DFT results

Zr-Nb-Fe compound Zr2Nb3Fe (R-3m) by r2SCAN meta-GGA → calculated energy gap 0.00 eV
orthorhombic thulium manganite by r²SCAN+U → 44 component of the elastic stiffness tensor in Voigt notation 75.2 GPa, 55 component of the elastic stiffness tensor in Voigt notation 83.4 GPa, 66 component of the elastic stiffness tensor in Voigt notation 104 GPa
Cr-Co-Zn compound CrCo2Zn (P4/mmm) by r2SCAN meta-GGA (remark: With all its spins parallel, the crystal lies 16 meV per spin above this order in r2SCAN, which is far less than in the model. So its spins don't follow the model, and none of these values can be relied on) → average spin moment ms per Cr site including the moments it induces 1.85 μ_B, average spin moment ms per Co site including the moments it induces 1.34 μ_B
La17Al4V9N33 (lanthanum aluminum vanadium nitride) (F-43m) by r2SCAN meta-GGA → calculated energy gap 0.00 eV
Ba-Zn-Al-Sn compound Ba2Zn3AlSn4 (P-4m2) by r2SCAN meta-GGA → average Bader volume per Ba atom 27.8 Å³, average Bader volume per Zn atom 19.6 Å³, average Bader volume per Al atom 16.5 Å³, average Bader volume per Sn atom 32.3 Å³
Ca-Ga-Sn compound Ca4Ga3Sn (Pmm2) by r2SCAN meta-GGA → modulus of rigidity (G) 28.5 GPa, Young's modulus (Y) 69.5 GPa, Poisson's ratio ν 0.22, theoretical density 3.70 g cm⁻³, bulk modulus 40.9 GPa, universal anisotropy factor AU 0.39
CsEuF3 (Pm-3m) by r2SCAN meta-GGA → mean atoms-in-molecules (AIM) charge on Cs 0.90 e, mean atoms-in-molecules (AIM) charge on Eu 1.68 e, mean atoms-in-molecules (AIM) charge on F -0.86 e
Al2Se2S (C2/m) by r²SCAN+rVV10 → electron effective mass me* along the b direction 0.22 m0, conduction-band effective mass at 26° from the normal to the (001) plane 2.4 m0, electron m* at 9° relative to [101] 4.3 m0
Ca-Cu-Ga compound CaCu4Ga8 (I4/mmm) by r2SCAN meta-GGA → interband ε2 at 3 eV 16, interband ε2 at 5 eV 5.9
Ti6In2O (C2/m) by r2SCAN meta-GGA → bulk modulus 118 GPa
Y8AsP3Te4 (R-3m) by r²SCAN+rVV10 → interband ε2 at 3 eV 6.8, interband ε2 at 5 eV 9.9
HoCu3Fe4O12 (Im-3) by r²SCAN+U → Ho 5d orbital occupancy per atom 1.1, band center ε_5d − E_VBM of occupied Ho states -3.24 eV, Cu 3d orbital occupancy per atom 9.1, band center ε_3d − E_VBM of occupied Cu states -3.96 eV, Fe 3d orbital occupancy per atom 5.6, band center ε_3d − E_VBM of occupied Fe states -5.52 eV
Cu3(SeO3)2F2 (C2/m) by r²SCAN+rVV10 (remark: elastically unstable) → 46 component of the elastic stiffness tensor in Voigt notation -17.6 GPa
TmPd2Ge (Pnma) by r2SCAN meta-GGA → maximum ρλ over the transport axes 45.2 ×10⁻¹⁶ Ω m²
NiCo2Te4 (nickel cobalt telluride) (Fd-3m) by r2SCAN meta-GGA → mean atomic volume 20.9 Å³/atom
Zr2ZnSb3 (zirconium zinc antimonide) (P-4m2) by r2SCAN meta-GGA → ε1 at 633 nm 6.0, absorptive part ε2 of the complex permittivity for 633 nm light 14
CaMgZn2Ga2 (P-3m1) by r2SCAN meta-GGA → average Bader volume per Ca atom 14.5 Å³, average Bader volume per Mg atom 6.4 Å³, average Bader volume per Zn atom 21.7 Å³, average Bader volume per Ga atom 25.4 Å³
C28H46Li2N4 (P-1) by HSE06 hybrid DFT → calculated minimum direct band gap 1.22 eV, calculated band gap with SOC 1.20 eV
RbPbSbBr6 (P312) by r²SCAN+rVV10 shifted to the HSE06 gap → energy at which direct absorption first reaches 1 per micrometre 3.48 eV, calculated absorption edge offset above Eg 0.09 eV, energy at which direct absorption first reaches 10 per micrometre 3.64 eV, absorption coefficient at 589 nm from direct transitions 0.00 per μm, ideal solar cell efficiency for a 0.5 μm thick absorber with direct absorption only 1.4 %
Cs3ZnI5 (Pnma) by r²SCAN+rVV10 → B/G ratio 1.96, vl 2.15 km s⁻¹, speed of sound (transverse waves) 1.19 km s⁻¹, average elastic wave velocity vm 1.32 km s⁻¹, θD 110 K, minimum phonon thermal conductivity 0.20 W/mK
In5GaF8 (I-4) by r2SCAN meta-GGA → density-of-states mass of conduction electrons 1.5 m0, NC (300 K) 4.8e+19 cm^-3, gap to the next-higher conduction band 0.54 eV, hole effective mass 4.2 m0, valence-band density-of-states effective mass 11 m0, VB effective density of states at room temperature 9.1e+20 cm^-3
Ba2V3HP6O22 (P-1) by r²SCAN+U → pressure derivative of the band gap 10.0 meV/GPa, calculated V(dE_g/dV) -0.71 eV, calculated change in the smallest direct energy gap per unit volumetric strain -0.56 eV, fractional change in magnetic moment per fractional change in volume 0.06, bulk modulus 71.2 GPa
Ca3PdSn3Ge2 (P-62m) by r2SCAN meta-GGA → DOS at the Fermi level (SOC included) 0.35 per eV per atom
KLaP2S6 (P2_1/c) by r²SCAN shifted to the HSE06 gap → energy at which direct absorption first reaches 1 per micrometre 4.01 eV, calculated absorption edge offset above Eg 0.06 eV, energy at which direct absorption first reaches 10 per micrometre 4.21 eV, absorption coefficient at 589 nm from direct transitions 0.00 per μm, ideal solar cell efficiency for a 0.5 μm thick absorber with direct absorption only 0.0 %
C16H19FO (P2_1) by r²SCAN+rVV10 → electron band mass 7.60 m0
Hf-Ti-Al compound Hf3Ti2Al4 (C2/m) by r2SCAN meta-GGA → unscreened Drude plasma frequency ħω_p 2.19 eV, minimum unscreened plasma energy over polarizations 1.75 eV, lowest bulk plasmon energy 16.45 eV, fraction of incident sunlight absorbed by an opaque specimen 45 %, fraction of daylight transmitted by a 10-nm-thick film 22 %, width of the hyperbolic frequency range 0.00 eV
K2AgNpO6 (potassium silver neptunium oxide) (I4/mmm) by r²SCAN with spin–orbit coupling (remark: Its Ag is formally divalent, but has no moment here. Opposed spins weren't tried, and may lie lower and have a far wider gap, so this state and its values may be false) → valence-band spin splitting 0.00 meV, k-linear spin-splitting coefficient of the valence band 0.00 eV Å, spin splitting ΔCB 0.00 meV, k-linear conduction-band spin-splitting coefficient 0.00 eV Å
Y4Zr3O12 (P-1) by r2SCAN meta-GGA → pressure derivative of the band gap 6.5 meV/GPa, calculated V(dE_g/dV) -1.10 eV, calculated change in the smallest direct energy gap per unit volumetric strain -0.93 eV, bulk modulus 170 GPa
rubidium bromate (R3m) by r²SCAN with spin–orbit coupling → valence-band spin splitting 3 meV, k-linear spin-splitting coefficient of the valence band 0.07 eV Å, spin splitting ΔCB 6 meV, k-linear conduction-band spin-splitting coefficient 0.18 eV Å
Ba7Ga(BO3)6 (R-3) by r2SCAN meta-GGA → magnitude of e²qQ/h at the B site 2.55 MHz, highest pure quadrupole resonance frequency of boron 1.28 MHz
La2ScNiIr2Sn3 (Amm2) by r2SCAN meta-GGA → 44 component of the elastic stiffness tensor in Voigt notation 46.2 GPa, 55 component of the elastic stiffness tensor in Voigt notation 39.0 GPa, 66 component of the elastic stiffness tensor in Voigt notation 69.7 GPa
Sr2AlIrO6 (Fm-3m) by HSE06 hybrid DFT → largest sphere-integrated Ir moment magnitude 0.86 μ_B, largest sphere-integrated O moment magnitude 0.10 μ_B